r²SCAN gives orthorhombic LaMg5Ga2 (space group Immm, orthorhombic) an Im ε_inter at ħω = 3 eV of 12 and an Im ε_inter at ħω = 5 eV of 3.0.
r²SCAN predicts that monoclinic MgAg4Ga3 (space group C2/m, monoclinic) has an average Bader charge of Mg of 1.55 e, an average Bader charge of Ag of -0.34 e and an average Bader charge of Ga of -0.06 e.
r²SCAN gives orthorhombic SrPtSi2 (space group Cmcm, orthorhombic) a volume-specific absorption cross-section σ_abs/V of a small sphere in H₂O (400–700 nm) of 22 μm²/μm³ and a volume-specific absorption cross-section σ_abs/V of a small sphere in H₂O (700–1350 nm) of 8.6 μm²/μm³.
r²SCAN+rVV10 gives monoclinic RbKBe2Cl6 (space group C2/c, monoclinic) an energy offset between the first and second valence bands of 0.00 eV.
r²SCAN gives tetragonal Ba2Cu2SeSF2 (space group P4mm, tetragonal) a S 3p orbital occupancy per atom of 5.1, a band center ε_3p − E_VBM of occupied S states of -3.68 eV, a F 2p orbital occupancy per atom of 5.7 and a band center ε_2p − E_VBM of occupied F states of -5.61 eV.
r²SCAN + spin-orbit coupling gives orthorhombic K2HgCl4·H2O (space group Pbam, orthorhombic) a SOC-corrected r2SCAN band gap of 3.10 eV.
r²SCAN predicts that NiPd5Au4 (space group P4/mmm) has an unsigned on-site spin magnetic moment (Ni, w/ SOC) of 1.12 Bohr magnetons.
r²SCAN predicts that rhombohedral U2PS (space group R-3m, rhombohedral) has a formation energy from the elements of -1.58 eV per atom.